At the G₀W₀@r2SCAN + r2SCAN relaxation energies level, K replacing Si in alpha-silicon nitride in P31c (Wyckoff position 6c, coordinated by 4 N at an average distance of 1.74 Å) (remark: the host's gap may be too narrow; not converged with the cell's size; not checked against measurements) shows a (0/−) defect level above the top of the valence band of 1.33 eV and a (−/2−) defect level above the top of the valence band of 3.83 eV.

At the DD-RSH-CAM level, Ti replacing Hf in ordered Hf0.5Zr0.5O2 in P-1 (chemically ordered alloy) (remark: less sure for a partly filled d or f shell; this method missed its lab check) shows a (0/−) defect level above the top of the valence band of 4.12 eV, a (0/−) defect level below the bottom of the conduction band of 2.40 eV, a (−/2−) defect level above the top of the valence band of 5.88 eV and a (−/2−) defect level below the bottom of the conduction band of 0.63 eV.

At the HSE06 level, interstitial Ru in zinc-blende InP in F-43m (remark: a lower state may be missing; less sure for a partly filled d or f shell; a charge may not be stable; this method missed its lab check) shows a (2+/+) defect level above the top of the valence band of 0.29 eV and a (2+/+) defect level below the bottom of the conduction band of 1.12 eV.

According to HSE06, a vacancy of S in free-standing monolayer 1T-SnS2 (remark: such values missed their lab check) has a (2+/+) defect level above the top of the valence band of 1.06 eV, a (2+/+) defect level below the bottom of the conduction band of 1.46 eV, a Fermi-level position of the +2/+1 charge-state transition, with the vacuum level as zero of -6.38 eV, a (+/0) defect level above the top of the valence band of 1.33 eV, a (+/0) defect level below the bottom of the conduction band of 1.19 eV and a Fermi-level position of the +1/0 charge-state transition, with the vacuum level as zero of -6.11 eV.

According to HSE06, N_i (intralayer) in free-standing monolayer 2H-MoSe2 (remark: the defect holds the carrier little better than the perfect sheet does; the same atoms are lower as another defect; such values missed their lab check) has a (0/−) defect level above the top of the valence band of 2.10 eV, a (0/−) defect level below the bottom of the conduction band of -0.13 eV and a Fermi-level position of the 0/-1 charge-state transition, with the vacuum level as zero of -3.62 eV.

According to r2SCAN+rVV10 with HSE06 band edges, Ru at an interstitial site in 2H-tungsten disulphide in P63/mmc (remark: a lower state may be missing; less sure for a partly filled d or f shell) has a (0/−) defect level above the top of the valence band of 0.83 eV and a (0/−) defect level below the bottom of the conduction band of 0.75 eV.

At the rev-vdW-DF2 level, Zn on Mo's site in free-standing monolayer 2H-MoS2 (remark: such values missed their lab check) shows a (−/2−) defect level above the top of the valence band of 2.00 eV, a (−/2−) defect level below the bottom of the conduction band of -0.28 eV and a Fermi-level position of the -1/-2 charge-state transition, with the vacuum level as zero of -4.16 eV.

According to HSE06, Cr replacing Al in aluminum arsenide (AlAs) (remark: less sure for a partly filled d or f shell; this method missed its lab check) has a (+/0) defect level above the top of the valence band of 0.29 eV, a (+/0) defect level below the bottom of the conduction band of 1.80 eV, a (0/−) defect level above the top of the valence band of 1.06 eV and a (0/−) defect level below the bottom of the conduction band of 1.03 eV.

At the G₀W₀@r2SCAN + r2SCAN relaxation energies level, Fe at an interstitial site in boron carbide (B4C) in Cm (remark: a lower state may be missing; less sure for a partly filled d or f shell; the host's gap may be too narrow; not converged with the cell's size; not checked against measurements) shows a (−/2−) defect level above the top of the valence band of 3.53 eV.

According to HSE06, an As-on-B antisite in cubic boron arsenide in F-43m (charge-state-specific ground-state geometry) (remark: not checked against measurements) has a (+/0) defect level above the top of the valence band of 1.27 eV, a pressure derivative of the (+1/0) level position above the valence-band maximum of 1 meV/GPa and a pressure coefficient of the (+1/0) transition level relative to the conduction band, as depth below the CBM of -8 meV/GPa.

At the DD-r2SCAN level, F replacing O in ferroelectric orthorhombic hafnia (3-fold Hf-coordinated O site, mean distance 2.10 Å, total magnetic moment 0 μB for q = +1 and 1 μB for q = 0) (remark: one charge is never the lowest (negative U); the host itself traps this carrier about as well) shows a (+/0) defect level above the top of the valence band of 6.10 eV and a (+/0) defect level below the bottom of the conduction band of 0.77 eV.

At the HSE06 level, Cu on In's site in bixbyite In2O3 in Ia-3 (on the In site with 6 O neighbours at a mean 2.18 Å, net spin 3 μB at charge +1 and 2 μB at charge 0) (remark: the spin is unsure; the host itself traps this carrier about as well) shows a (+/0) defect level above the top of the valence band of 0.31 eV and a (+/0) defect level below the bottom of the conduction band of 2.29 eV.